Compound & Space group & System & Functional & Surface energy γ [J m⁻²] \\
\hline
V$_{5}$Ru$_{6}$Si & Cmmm & (010) surface, 12.7 Å film & r2SCAN meta-GGA & 2.72 \\
Ti2InN & R-3m & (11-20) surface, 7.7 Å film & r2SCAN+SOC & 1.79 \\